Calculated properties

Crystal; Space group; Functional; ΔHf [eV/atom]
Ga2GeS4; P2; r2SCAN+rVV10; -0.6
tetragonal Cs2CrVBr6; I4/mmm; r2SCAN+U+rVV10; -1.5
tetragonal OsSn2; I4/mcm; DFT-r2SCAN; 0.2
monoclinic Rb2GeTeSe2; C2/m; r2SCAN+rVV10; -0.9
tetragonal LiTbTe2; I4_1/amd; r2SCAN+rVV10; -1.5
Mg2IrH2; I4/mmm; DFT-r2SCAN; -0.3
trigonal Zr2PCl2; P-3m1; optB86b-vdW; -1.7
TiV4B4P3; P3m1; r2SCAN+rVV10; -0.9
orthorhombic Na2SrHgSb2; Pmc2_1; DFT-r2SCAN; -0.7
tetragonal Ca3Sc5Al4; P4/mmm; DFT-r2SCAN; -0.3
rhombohedral Li2BaAg2Bi2; R-3m; r2SCAN+rVV10; -0.6
LiSc2AuSn2; P-4m2; r2SCAN+rVV10; -0.5
monoclinic P2SeS2; C2; r2SCAN+rVV10; -0.1
tetragonal Sc2TcPd; P4/mmm; DFT-r2SCAN; -0.6
tetragonal Sc4Zr4Pt7Cu; P4/mmm; DFT-PBEsol; -1.0
cubic Ca3YbS4; Pm-3m; DFT-r2SCAN; -2.5
Dy2Ti3O9; Pnma; DFT-r2SCAN; -3.6
orthorhombic RaBiO2Br; Cmcm; r2SCAN+rVV10; -2.1
rhombohedral CaTi4N5; R-3m; DFT-r2SCAN; -1.8
tetragonal ZrIn3; I4/mmm; DFT-r2SCAN; -0.3
NaZn2AlTe4; I-4; DFT-r2SCAN; -0.6
rhombohedral SbAsO3; R3m; DFT-HSE06; -1.2
tetragonal AgZn2InS4; I-42m; DFT-r2SCAN; -0.8
orthorhombic ThZrSb2Te2; Imm2; r2SCAN+D4; -1.0
monoclinic ScP5; P2_1/m; DFT-r2SCAN; -0.5
cubic Mg2PdSi; F-43m; DFT-r2SCAN; -0.3
hexagonal CsTiI3; P6_3/mmc; r2SCAN+rVV10; -1.3
triclinic VO2(ClO2); P1; r2SCAN+rVV10; -1.3
monoclinic La4OsBr4; C2/c; DFT-r2SCAN; -1.5
TlVO2F2; Pbcm; DFT-r2SCAN; -2.5
trigonal ScNiPH; P3m1; DFT-r2SCAN; -1.0
tetragonal Ni2Be2Al; I4/mmm; DFT-r2SCAN; -0.2